Simulation summary

fcc Sn by GFN1-xTB (tight binding) → energy relative to the β-tin structure -578.2 meV/atom